Simulation summary

OH-terminated amorphous SiO2 (4.1 OH nm⁻²), reaction O-H* + MoO2Cl2 → O-MoO2Cl* + HCl at a full inhibitor layer of (dimethylamino)dimethyl(3,3,3-trifluoropropyl)silane (bound by SiMe2(C2H4CF3)(NMe2) + H* → SiC5H10F3* + C2H7N; 2.1 per nm²), cell footprint 1.45 nm²; r²SCAN+rVV10 (remark: an unconfirmed saddle; one patch of a glass that a learned potential made; the slab has a lower form); TS bond length of the reacting H–Cl pair: 1.34 Å; TS bond length of the reacting Mo–O pair: 1.92 Å; reacting oxygen–hydrogen distance at the transition state, shortest of 3: 0.98 Å; longest reacting O–H distance at the TS (of 3): 1.70 Å; TS bond length of the reacting Mo–Cl pair: 3.10 Å
OH-terminated amorphous HfO2 (6.7 OH nm⁻²), reaction HfCl4 → HfCl3* + Cl* at a full inhibitor layer of butyltrihydroxysilane (bound by Si(nBu)(OH)3 + OH* → SiC4H11O3* + H2O; 4.2 per nm²), less one molecule per cell,, A = 1.19 nm², P = 10 Pa; transition-state theory on r²SCAN+rVV10 (remark: not checked against measurements; from a constrained structure, not a true saddle; one patch of a glass that a learned potential made; the inhibitors move aside, over an unknown barrier; the reference layer relaxed to a lower form; the top may be a constrained point on the way into the layer; with estimated vibrations); log₁₀ of the Arrhenius prefactor for the surface reaction starting from the adsorbed state, in s⁻¹, at 250 °C: 13.5; log10 of the first-order rate constant for reaction of the adsorbed species, in s⁻¹, at 250 °C: 7.0
clean TiN(100), reaction [C8H17O3P]H* + MoCl5 → [C8H17O3P]MoCl4* + HCl at a full inhibitor layer of octylphosphonic acid (bound by OctPO3H2 → PC8H18O3* + ½ H2; 5.0 per nm²), cell footprint 1.78 nm²; optB88-vdW//r²SCAN+rVV10 (remark: not checked against measurements); final-state energy with products adsorbed, relative to reactants at infinite separation: -0.87 eV; energy of the separated products relative to the separated reactants: -0.12 eV
clean W(110), reaction Hf(NMe2)4 → C8H23HfN4* + H* (by C-H scission; Hf(NMe2)4 = tetrakis(dimethylamido)hafnium) at a full inhibitor layer of tris(dimethylamino)(methyl)silane (bound by SiMe(NMe2)3 → SiC5H15N2* + C2H6N*; 1.3 per nm²), less one molecule per cell,, cell footprint 1.48 nm²; optB88-vdW//r²SCAN+rVV10 (remark: not checked against measurements); ΔE‡ relative to the separated reactants: -1.30 eV; ΔE‡ (from the adsorbed state): 0.40 eV; E_TS(inhibited) − E_TS(uninhibited), each at its best site: 1.63 eV; final-state energy with products adsorbed, relative to reactants at infinite separation: -2.21 eV